{"formula": "SrAu10Zn2", "sg": "P-1", "case": "neutral Au vacancy (14-fold site), 26-atom cell", "xc": "DFT-HSE06", "density of states within about 0.4 eV of the Fermi level [states/eV per atom]": 0.244}
{"formula": "MoMnInC", "sg": "P-3m1, #164", "case": "Fe on the Mn site, 1/8 substitution", "xc": "DFT-r2SCAN", "density of states within about 0.4 eV of the Fermi level [states/eV per atom]": 0.484, "spin polarisation near the Fermi level [%]": -17.50, "net spin moment of the cell [μB]": 19.07, "largest spin moment on one atom [μB]": 2.715}
{"formula": "PtNiSi2", "sg": "P21/m, #11", "xc": "DFT-r2SCAN", "density of states within about 0.4 eV of the Fermi level [states/eV per atom]": 0.296, "shear modulus (Hill average) [GPa]": 85.47, "Young's modulus (Hill average) [GPa]": 222.7, "Poisson's ratio (Hill average)": 0.303, "longitudinal speed of sound in a polycrystal [km/s]": 5.638, "transverse speed of sound in a polycrystal [km/s]": 2.998}
{"formula": "Mg2Pt3Si", "sg": "R-3m, #166", "case": "neutral vacancy on the Mg sublattice, calculated in a cell of 24 atoms", "xc": "vdW-DF3-opt2", "density of states within about 0.4 eV of the Fermi level [states/eV per atom]": 0.280}